Simulation summary

Calculations on MgAgAl (space group Cmcm, orthorhombic) (lattice parameters set to MgCuAl values) with optB88-vdW yield a density of electronic states g(E) within roughly 0.2 eV on either side of the Fermi level of 0.263 states/eV per atom.